- Ru (0001), bare, reaction Mo(MeCp)(CO)2(NO) → Mo(MeCp)(CO)(NO)* + CO* (Mo(MeCp)(CO)2(NO) = dicarbonyl(methylcyclopentadienyl)(nitrosyl)molybdenum), 1.01 nm² supercell, gas pressure 10 Pa: transition-state theory on rev-vdW-DF2//r2SCAN+rVV10 (remark: this method missed its lab check on sticking probabilities; a structure isn't fully relaxed) Arrhenius activation energy of the surface reaction starting from the adsorbed state at 250 °C 0.51 eV, log10(k/s⁻¹) from the adsorbed state at 250 °C 8.8, decadic logarithm of the reverse reaction rate constant, k in s⁻¹, at 250 °C 3.3, log10 of the reaction probability per impingement at T = 250 °C 0.0
- Al₅Co₂ [No. 194]: optB88-vdW//rev-vdW-DF2 (remark: not checked against measurements) formation free energy at 200 °C including harmonic vibrational contributions -0.449 eV atom⁻¹, formation free energy at 300 °C including harmonic vibrational contributions -0.444 eV atom⁻¹, formation free energy at 400 °C including harmonic vibrational contributions -0.439 eV atom⁻¹
- defective SrHfO₃ in the perovskite structure with 1 O vacancy and 2 Hf-site Al per 8 f.u., lowest arrangement found, stress-free, space group Amm2, pseudocubic axes a ≤ b ≤ c: DFT-PBEsol (remark: the same calculation in r2SCAN+rVV10 missed its lab check) soft-mode frequency (E ∥ a) 73 1/cm, soft-mode frequency (E ∥ b) 73 1/cm, frequency of the soft mode polarized along c 125 1/cm, soft-mode fraction of the ionic dielectric constant along a 0.13, Δε_soft/ε_ion along b 0.13, soft-mode fraction of the ionic dielectric constant along c 0.23
- bare W(110), reaction AlMe3 → C3H8Al* + H* (by C-H scission; AlMe3 = trimethylaluminium), 1.13 nm² cell, gas at 10 Pa: transition-state theory on optB88-vdW//r2SCAN+rVV10 (remark: r2SCAN+rVV10 missed its lab check on sticking probabilities; a lower path may exist; with estimated vibrations) Arrhenius activation energy of the surface reaction starting from the adsorbed state at 250 °C 0.45 eV, log10(k/s⁻¹) from the adsorbed state at 250 °C 9.3, decadic logarithm of the reverse reaction rate constant, k in s⁻¹, at 250 °C 4.0, log10 of the reaction probability per impingement at T = 250 °C 0.0